[r2SCAN+rVV10, against HSE06's band edges] MgTe (space group F-43m), Tl on Mg's site: donor transition level below the conduction band minimum = 1.74 eV, acceptor transition level relative to the valence band maximum = 2.05 eV, distance of the deepest charge transition level from the closer band edge = 1.60 eV
[r2SCAN meta-GGA] Mn5Si (space group C2/m), (310) surface: work function φ = 4.5 eV
[the study of doping limits (r2SCAN, against HSE06's band edges)] Ba₂OTe (space group P4/nmm): n-type doping limit below the conduction band minimum = -0.91 eV, p-type doping limit relative to the valence band maximum = 0.30 eV
[r2SCAN meta-GGA] intermetallic Sc₂CoIn (space group P4/mmm), (110)-oriented surface (remark: on (110), next to Co and Sc): r²SCAN co-adsorption energy of adjacent H₂O fragments = -3.36 eV
[r2SCAN+rVV10] Li3Ba2TaN4 (space group C2/c): magnetization M = 0.0 μB per atom
[r2SCAN+U] Na₂MnGeO₄ (space group Pc): maximum magnetic moment on an individual atom = 4.04 Bohr magnetons, saturation magnetization = 0.00 T, energy by which FM order is favored over the best competing order = -1 meV per magnetic atom
[r2SCAN meta-GGA] intermetallic V₃Cr₄ (space group R3m), NSP calculation: E_f = 0.1 eV atom⁻¹
[band alignment in G0W0 (on r2SCAN's bands)] bismuth orthogermanate (space group I4̄3d), (110)-oriented surface: ionisation energy of the most stable surface (G₀W₀) = 7.94 eV, EA (G0W0, most stable surface) = 2.31 eV
[r2SCAN meta-GGA] CdV2O4 (space group Fd-3m), (311) surface: meta-GGA (r2SCAN) adsorption energy for *H = -0.82 eV
[r2SCAN+rVV10] neodymium magnesium antimonide (NdMg₅Sb₄) (space group P3̄m1) (remark: 4f moments left out): magnetization M = 0.0 μB per atom
[r2SCANh] gallium orthoniobate (space group C2/m): magnetization M = 0.0 μB per atom
[r2SCAN meta-GGA] intermetallic Ba₃Al₅ (space group P6₃/mmc): ρ_calc = 3.87 g/cm³, E_compound − E_competing phases = 4 meV/atom, cohesive energy per atom = 3.30 eV atom⁻¹, DOS(EF) = 0.42 per eV per atom